Calculations on orthorhombic NiPd5Al6 in Immm with DFT (r2SCAN) yield a Ni 3d PDOS per atom integrated over occupied states of 9.0, a mean energy of the filled nickel 3d states measured from the Fermi level of -2.09 eV, a Pd 4d PDOS per atom integrated over occupied states of 9.4, a mean energy of the filled palladium 4d states measured from the Fermi level of -4.21 eV, an Al 3p PDOS per atom integrated over occupied states of 2.2 and a mean energy of the filled aluminum 3p states measured from the Fermi level of -4.38 eV.